Computed values

compound, space group, system, functional, substitution energy [eV]
Al5As5In2P2, R3m, "S_As (site 1 of 5), site fraction 1/20", r²SCAN+D3(BJ), 0.3
double perovskite GeLa2MgO6, -, "Ba_La, site fraction 1/6", r²SCAN+D3(BJ), 4.3